Q: What does PBEsol ΔSCF on r²SCAN+rVV10 geometries give for an O atom (bonded to C and Al, and to Si of the surface) of intact adsorbed AlMe2(OiPr) on amorphous SiO<sub>2</sub> with 4.1 OH groups/nm² (0.69 nm⁻² coverage) (remark: its lab check passed, but had no case like this; one small patch, and a learned potential made the glass; the surface is metastable, as it has a lower form; at best metastable, as a reacted form is lower)?
A: The O 1s XPS peak position on a binding-energy scale zeroed at the adsorbate-free surface's vacuum level and calibrated with one measured line is 538.73 eV and the binding energy offset of the oxygen 1s photoemission peak from the substrate's own peak is 0.57 eV.

Task: estimate the HSE06 ΔSCF on r²SCAN+rVV10 geometries result for an O atom (bonded to C) of intact adsorbed CoCp(CO)2 on amorphous Al<sub>2</sub>O<sub>3</sub> with 7.2 OH groups/nm² (0.90 nm⁻² coverage) (remark: its lab check passed, but had no case like this; one small patch, and a learned potential made the glass; the surface is metastable, as it has a lower form).
Answer: O 1s XPS peak position on a binding-energy scale zeroed at the adsorbate-free surface's vacuum level and calibrated with one measured line 539.22 eV and binding energy offset of the oxygen 1s photoemission peak from the substrate's own peak 3.23 eV

Q: What does HSE06 ΔSCF on r²SCAN+rVV10 geometries give for a surface O atom (bonded to 3 Hf, and to Si of the adsorbate; 1.2 Å below the adsorbate-free surface's top heavy atom) beside intact adsorbed Si2H6 on hydroxylated monoclinic HfO2(-111), with 2.3 terminal OH and 2.3 bridging OH per nm² (coverage 0.76 per nm²) (remark: its lab check passed, but had no case like this)?
A: The O 1s XPS peak position on a binding-energy scale zeroed at the adsorbate-free surface's vacuum level and calibrated with one measured line is 536.03 eV and the binding energy offset of the oxygen 1s photoemission peak from the substrate's own peak is 0.84 eV.